First-principles data

Q: What does ωB97M-V//ωB97X-D3(BJ) give for an intermediate of the gas-phase ligand exchange SiF4 + Al(CH3)2Cl → SiClF3 + Al(CH3)2F (singlet, with both the old and the new bonds) (remark: not checked against measurements)?
A: The ΔH_298 with respect to the isolated reactants is 8.4 kJ mol⁻¹.

Q: What does PW6B95-D3(BJ)//ωB97X-D3(BJ) give for the reactant complex of the gas-phase reaction HfCl4 + cyclo[NHSiH2NHSiH2] → Hf(cyclo[NSiH2NHSiH2])Cl3 + HCl (singlet; second reactant: a molecular model of a silazane ring of two Si; surface modeled: silicon nitride) (remark: not checked against measurements; a structure keeps a stray imaginary mode)?
A: The ΔH_298 with respect to the isolated reactants is -87.3 kJ mol⁻¹.